1. In-Zn-O in the amorphous phase (In:Zn at. ratio 1:3), H atom (of a hydroxyl; nearest O at 0.977 and 1.99 Å; its O has Zn at 1.94 Å (which has 4 O), Zn at 2.14 Å (5 O), In at 2.45 Å (4 O)) at interstitial H (charge -1; as a hydroxyl; nearest metals Zn at 2.4 Å, Zn at 2.9 Å, In at 2.9 Å, Zn at 2.9 Å and In at 3.0 Å): LAK on r2SCAN geometries (remark: such values missed their lab check, which had only other elements; a learned potential made the glass; it may ionize in a larger cell; metals trap two of the electrons, and in HSE06 such forms are almost never as stable as charge +1; includes a lasting rearrangement of the glass) quadrupole coupling C_Q of ²H 0.264 MHz, field-gradient asymmetry η 0.03
2. Zn-Ge co-doped wurtzite GaN with 12.5% Zn and 12.5% Ge on the cation sites, stress-free, one quasi-random Ga36Zn6Ge6N48 cell, uniform polarization reversal through the layered hexagonal structure: LDA (remark: the same calculation in r2SCAN+rVV10 missed its lab check; real films switch at far lower fields) intrinsic coercive field from the path's steepest slope (forward) 39.4 MV/cm, intrinsic coercive field from the path's steepest slope (backward) 39.2 MV/cm
3. 2L MoSi$_2$N$_4$ (parallel, AbBcBbA BcCaCcB), under a vertical pressure of 2 GPa, sites lettered from the bottom, anions in capitals: HSE06 on r2SCAN+rVV10 geometries (remark: not checked against measurements) valence band maximum relative to the vacuum above (at Γ) -5.631 eV, share of the valence band maximum on layer 1 from the bottom 94 %, share of the valence band maximum on layer 2 from the bottom 6 %, conduction band minimum relative to the vacuum above (at K) -3.474 eV, share of the conduction band minimum on layer 1 from the bottom 0.00 %, share of the conduction band minimum on layer 2 from the bottom 100 %
4. MgCp2 adsorbed on amorphous HfO2 with 6.7 F per nm², coverage 0.84 per nm², intact: RPBE-D3//r2SCAN+rVV10 (remark: not checked against measurements; partly dissociated, with a bond stretched by over 18%; one small patch, and a learned potential made the glass; the surface is metastable, as it has a lower form; a bond of the surface opens) adsorption energy (negative if bound) -1.29 eV
5. the product complex of the gas-phase ligand exchange In(CH3)3 + SiF4 → In(CH3)2F + SiF3CH3, singlet: ωB97M-V//ωB97X-D3(BJ) (remark: not checked against measurements) enthalpy at 298 K relative to the separated reactants -44.7 kJ/mol
6. the aqueous cleavage of the Ge-Ge bond of Ge(GeH3)(OH)2-GeH3 (a cluster model of germanium) by water, 4 further explicit waters, in pure water, associative path: LC-ωPBE-D3(BJ)/SMD//B3LYP-D4 (remark: this method missed its lab check) Gibbs energy of the reactant complex relative to the separated reactants (25 °C) 14.3 kJ/mol, Gibbs energy of the first intermediate relative to the separated reactants (adduct, 25 °C) 100.0 kJ/mol, Gibbs energy of the second intermediate relative to the separated reactants (with the bond broken and a new group on the center, 25 °C) 152.1 kJ/mol, Gibbs energy of the product complex relative to the separated reactants (25 °C) 13.3 kJ/mol
7. bimolecular gas-phase exchange MoF$_5$ + SiH$_2$I$_2$ → MoF$_4$I + SiH$_2$FI: transition-state theory with Eckart tunneling on ωB97M-V//ωB97X-D3(BJ) (remark: not checked against measurements) log10 of the reaction probability per collision (100 °C, high-pressure limit) -7.9, log10 of the reaction probability per collision (200 °C, high-pressure limit) -7.5, log10 of the reaction probability per collision (300 °C, high-pressure limit) -7.2, log10 of the reaction probability per collision (400 °C, high-pressure limit) -7.0
8. BH2 adsorbed on Mo(321) precovered with 6.3 Br per nm², 1.11 nm² cell: optB88-vdW//rev-vdW-DF2 (remark: the same calculation in rev-vdW-DF2 missed its lab check on clean surfaces) formation energy (against BH3(g) and H2(g)) -1.99 eV, change in adsorption energy from the clean surface (positive if weaker) 0.54 eV